At the DD-PBE0 level, interstitial hydrogen in amorphous InGaZnO4 (remark: a learned potential made the glass; not checked against measurements) shows a σ_sites of the minimum single-hop proton hopping barrier to another O, q = +1 of 0.25 eV.